| Compound | System | Functional | Remark | Stiffness tensor element c11 [GPa] | Stiffness tensor element c12 [GPa] | Stiffness tensor element c13 [GPa] | Stiffness tensor element c33 [GPa] | Stiffness tensor element c44 [GPa] |
|---|---|---|---|---|---|---|---|---|
| GaN (wurtzite), Li content 4.17% and Hf content 8.33% of cation sites | cell and ions relaxed to zero stress, one Ga₄₂Hf₄Li₂N₄₈ SQS cell, single ferroelectric domain | DFT (r2SCAN) | not checked against measurements | 318 | 126 | 101 | 333 | 86 |